With r²SCAN, we obtain for a (131) slab of B4NiSm (space group Cmmm) (spin-paired calculation) a surface energy of 1.72 J/m2.

With PBEsol, for the best-conducting or the mean polarisation, we obtain for CaTi3N4 (space group R-3m) (wavelength: 555, thickness: 200) (remark: above a zero of ε1 at 1.78 eV that is too damped to count) an energy of the lowest plasmon for the best-conducting or the mean polarisation of 12.54 eV.